Calculated properties

According to SevenNet-0 (machine-learned potential), strontium uranium copper sulfide (Sr2UCu2S5) in C2/m (shear strain of +1.5% between the [001] and [010] directions) has an energy relative to the unstrained structure of 0.258 meV/atom and a τ_shear of 0.254 GPa.